{"compound": "indium gallium zinc oxide", "system": "oxygen recoil atom, layered, ordered Ga/Zn sites, lattice constants b < a < c, 2 Ga + 2 Zn neighbours, 182 atoms, T = 0 K, PKA direction [0.73 1 0.09], 38° from the nearest bond direction, impact parameter 0.5 Å on the O atom 3.2 Å along the path, single run with E_PKA = 15.7 eV", "method": "r²SCAN", "remark": "not checked against measurements; may be off, as a trajectory didn't conserve energy well; may depend on the k-points and the cell's size", "potential energy over the perfect crystal's (at the trajectory's highest frame) [eV]": 12.12}
{"compound": "diffusion of the pair of substitutional Ta and a vacancy on Si sites along the (211) twin boundary in C11b MoSi2", "method": "RPBE", "remark": "not checked against measurements", "migration barrier (along [1-20]) [eV]": 3.23, "migration barrier (along [21-5]) [eV]": 3.62, "migration barrier in the easiest direction minus the bulk's [eV]": 2.08}
{"compound": "V_O defect in the interface region of Al2O3 on Si(001)", "system": "lower Si(001)/a-Al2O3 interface (interface 2), 5.3 Å into the a-Al2O3, site bonded to 3 Al", "method": "TASK", "remark": "one site in one model; includes a wider rearrangement of the stack; not converged with the cell's size; a lower structure may be missing; the same calculation in HSE06 missed its lab check", "effective correlation energy U (charge +1) [eV]": -1.32}
{"compound": "the reaction SiH2Cl2* → SiH2Cl* + Cl* on Si-terminated tetragonal WSi2(112) precovered with 4.0 N(CH3)2 per nm²", "system": "1.24 nm² cell", "method": "rev-vdW-DF2", "remark": "this method missed its lab check on clean surfaces' barriers; the barrier may be too high, as the path starts above the reactants' lowest state", "activation barrier from the adsorbed reactant [eV]": 1.04, "reverse activation barrier from the separately adsorbed products [eV]": 1.80, "energy of the transition state relative to the gas-phase reactant [eV]": 0.72, "energy of the transition state less that on the clean surface, both relative to the gas [eV]": 0.62}